crystal; space group; method; energy of formation [eV per atom]
Zn3PtSn8; Pm-3m; MACE-MPA-0 (machine-learned potential); -0.1
GaRuZr; No. 189; HSE06 hybrid DFT; -0.8